First-principles data

crystal & symmetry & case & theory & bulk modulus [GPa] \\
\hline
NiAsS & P213 & no spin & r2SCAN & 118 \\